Computed values

At the DFT-PBEsol level, Nb3Pd2 [I4/mmm, #139] (+3% biaxial strain in the (001) plane) (remark: without LO-TO splitting) shows a highest zone-center phonon frequency of 231 cm-1.
According to DFT (r2SCAN), rocksalt calcium selenide [Fm-3m, #225] (+1% uniaxial strain along [111]) has a volume of 26.4 Å³/atom.
According to evGW@r²SCAN, yttrium(III) sulfide [P-3m1, #164] has a calculated smallest direct gap of 3.646 eV. Experiment gives Y2S3 (monoclinic, P21/m) a band gap of 2.58 eV.
According to HISS, NiNbP2 [P63/mmc, #194] has a density of states within about 0.2 eV of the Fermi level of 0.275 states/eV per atom.
According to DFT (r2SCAN), Al4P2AsSb [R3m, #160] has a calculated band gap of 0.62 eV.
According to DFT (r2SCAN), CsAcS2 [P63/mmc, #194] has a mean electron effective mass of 0.58 m_e.
According to PET-MAD-S 1.6 (machine-learned potential), NaAlSi [P-6m2, #187] has a lowest optical phonon at the zone centre (negative if imaginary) of 136.2 cm⁻¹.
At the DFT (r2SCAN) level, CoNi3Ag2 [P2/m, #10] shows a density of states within about 0.2 eV of the Fermi level of 0.712 states/eV per atom, a spin polarisation near the Fermi level of -61.66 % and a largest spin moment on one atom of 2.152 μB.
According to hybrid DFT (HSE06), NbGa [Cmcm, #63] (-1% biaxial strain in the (010) plane) (remark: doubtful: the average over energy may be far from the value at the Fermi level itself, and can even change the other way) has a density of states within about 0.2 eV of the Fermi level of 0.189 states/eV per atom.
At the DFT (r2SCAN) level, gallium sesquisulfide [R-3, #148] shows a density of 4.176 g/cm³, a mean distance to the nearest neighbour of 2.418 Å, a lattice constant a of 6.113 Å, a lattice constant c of 17.38 Å and a mean distance from the Ga site to its 6 nearest neighbours of 2.462 Å. Experimentally, Ga2S3 (Cc) has a density of 3.7 g/cm³.
At the DFT (r2SCAN) level, distrontium germanide [Fm-3m, #225] shows a bulk modulus of 30 GPa.
According to PBE0+SOC, BiGaF6 [R-3, #148] has a lowest optical phonon at the zone centre (negative if imaginary) of 76.40 cm⁻¹.
At the mBEEF level, LuScAu2O6 [P2/m, #10] shows a calculated band gap of 0.39 eV.
According to DFT (LDA), Sn2Si7C [R3m, #160] (+1.5% biaxial strain in the (0001) plane) has a density of states within about 0.2 eV of the Fermi level of 0.101 states/eV per atom, an energy relative to the unstrained cell of 5.171 meV/atom and a mean in-plane stress, positive in tension of 2.799 GPa.
At the TM level, HfIn2 [P4/mmm, #123] shows a formation energy of -0.13 eV/atom.
According to DFT (r2SCAN), TaAu [Cmme, #67] (at 5 GPa) has a lattice constant a of 3.799 Å, a lattice constant b of 4.204 Å, a lattice constant c of 8.595 Å, a density of 18.29 g/cm³, a mean distance to the nearest neighbour of 2.818 Å and a shortest distance from Ta to its first shell of neighbours of 2.818 Å.
At the PET-OMat-S (machine-learned potential) level, HfZrCrN3 [C2, #5] shows a highest zone-centre vibration of the computed cell of 590.7 cm⁻¹.
According to DFT (LDA), Ir2CoNi [C2/m, #12] (+1.5% uniaxial strain along [100]) has a density of states within about 0.2 eV of the Fermi level of 1.526 states/eV per atom, a mean Fermi velocity of 3.029 10⁵ m/s, a spin polarisation near the Fermi level of -9.69 % and a largest spin moment on one atom of 1.425 μB.
According to DFT-PBEsol, NaAgS [P63/mmc] has a lowest optical phonon at the zone centre (negative if imaginary) of 51.51 cm⁻¹.
At the hybrid DFT (HSE06) level, LiIrO2 [R-3m] shows a formation energy of -1.15 eV/atom.
At the DFT-PBEsol level, In4AlAs3Sb2 [R3m, #160] shows an elastic Debye temperature of 228.5 K.
At the DFT-PBEsol level, K2AuAs [Cmcm, #63] shows a lowest optical phonon at the zone centre (negative if imaginary) of 44.15 cm⁻¹.
At the HISS level, Cd2SnPbBi4 [I-4, #82] shows a calculated band gap of 0.00 eV.
At the hybrid DFT (HSE06) level, Au4Si [I-42m, #121] (-1.5% uniaxial strain along [110]) shows a lowest optical phonon at the zone centre (negative if imaginary) of 29.57 cm⁻¹.
According to hybrid DFT (HSE06), Ni2Pt2Al [C2/m, #12] has a density of states within about 0.4 eV of the Fermi level of 0.583 states/eV per atom, a highest zone-centre vibration of the computed cell of 326.9 cm⁻¹ and an energy of mixing from Ni4Al and Pt4Al in the I4/m structure of -87.61 meV/atom.
At the DFT (r2SCAN) level, ZrSc2Al9 [P-3m1, #164] shows a density of 3.446 g/cm³, a mean distance to the nearest neighbour of 2.878 Å, a lattice constant a of 5.775 Å, a lattice constant c of 7.073 Å, a mean distance from Sc to its 12 nearest neighbours of 2.886 Å and a mean distance from Zr to its 12 nearest neighbours of 2.891 Å.
At the rSCAN level, YCuNiP2 [I-4m2] shows a formation energy of -0.89 eV/atom.
According to SCAN, Na2Ca2SbBi [P4mm, #99] (remark: doubtful) has a hole mass (harmonic mean over directions) of 1.288 m_e.
At the LAK level, W4GaC2As [P-6m2, #187] shows a density of states within about 0.2 eV of the Fermi level of 0.521 states/eV per atom.
At the DFT (r2SCAN) level, Mg3ZnO4 [P4/nmm, #129] (-0.75% biaxial strain in the (001) plane) shows a volume of 9.3 Å³/atom.
According to DFT-PBEsol, RuCu2 [Immm, #71] (remark: without LO-TO splitting) has a highest zone-center phonon frequency of 225 cm-1.
According to hybrid DFT (HSE06), AgRhCuSi [F-43m, #216] has a lowest optical phonon at the zone centre (negative if imaginary) of 140.3 cm⁻¹.